Calculated properties

[DFT (PBE)] NbTe₂ (niobium ditelluride), 2D sheet: ΔEf = -0.43 eV/atom
[PET-OMat-S (machine-learned potential)] FeSi (iron monosilicide) (Fm-3m, #225) (remark: not the ground state): ΔEf = 0.26 eV/atom; vs lab value: FeSi (P213): formation enthalpy = -19 kcal/mol (298 K)
[DFT (PBEsol)] hafnium tantalum oxide HfTa₃O₈ (Cmmm, #65): ΔEf = -2.72 eV/atom
[PET-MAD-S 1.6 (machine-learned potential)] gallium aluminum nitride Ga₅AlN₆ (Cm, #8): ΔEf = -0.84 eV/atom